Calculated properties

| Compound | System | Method | Remark | Open-circuit LA velocity along c, vL^D [km s⁻¹] |
|---|---|---|---|---|
| wurtzite Zn0.67Mg0.33O with Sc on 8.33% of the cation sites and compensating vacancies on 4.17% of the cation sites | stress-free, one quasi-random Zn26Mg16Sc4O48 cell | LDA | not checked against measurements | 5.78 |
| wurtzite ZnO with Y on 12.5% of the cation sites and compensating vacancies on 6.25% of the cation sites | stress-free, one quasi-random Zn39Y6O48 cell | PBEsol | not checked against measurements | 5.95 |
| Ga-doped wurtzite Zn0.67Mg0.33O with Ga on 8.33% of cation sites and charge-compensating vacancies on 4.17% of cation sites | fully relaxed Zn26Mg16Ga4O48 supercell, one special quasi-random structure | r2SCAN | not checked against measurements | 6.35 |
| wurtzite-type ZnS with calcium substituted on 41.7% of the cation sites | fully relaxed Zn28Ca20S48 supercell, one special quasi-random structure | LDA | not checked against measurements | 4.61 |